First-principles data

Crystal; Space group; Method; Result
SrCuCmS3; #63; DFT-r2SCAN; "m*_DOS (electrons) 0.78 m_0; effective DOS N_c (T = 300 K) 1.7e+19 cm^-3; energy distance to the next-lowest conduction band with the same spin orientation 0.42 eV; effective mass of a hole (m*_h) 1.6 m_0; hole DOS mass m_dh 2.0 m_0; effective density of states at the valence band edge at 300 K 7e+19 cm^-3"
C11H10Br2N4; #15; r2SCAN+rVV10 shifted to the HSE06 gap; "photon energy at which the direct absorption coefficient reaches 1 μm⁻¹ 3.84 eV; calculated E_onset − E_g 0.04 eV; photon energy at which the direct absorption coefficient reaches 10 μm⁻¹ 3.95 eV; 589 nm absorption coefficient due to k-conserving transitions 0.00 per μm; ideal PCE at 0.5 μm absorber thickness (direct transitions only) 0.2 %"
ZnN6O14; #43; r2SCAN+rVV10; calculated minimum direct band gap 1.72 eV
BaMgIn2Ge; #44; DFT-r2SCAN; "free-carrier plasma frequency 2.49 eV; root-mean-square Fermi velocity 5.01 ×10⁵ m/s; λ × ρ_0 42.7 ×10⁻¹⁶ Ω m²; smallest intraband plasma frequency 2.08 eV; largest intraband plasma frequency 2.79 eV; product of resistivity and electron mean free path along the most favourable axis 35.1 ×10⁻¹⁶ Ω m²"